Calculated properties

vdW-DF-cx run on AlGaS₂Se [Cmc2₁], ε_biax = +1.6% in the (010) plane finished: calculated min. direct gap = 2.336 eV
PBE0 run on ordered CdS₀.₂₅Te₀.₇₅ [P4̄3m] finished: calculated bandgap energy = 1.99 eV